Formula, Space group, Case, Method, Remark, Substitution energy [eV]
Tl₂InBiBr₆, R3, "I_Br (site 2 of 2), 1 in 18", HSE06, doubtful: it includes the strain energy of another functional's geometry, 0.41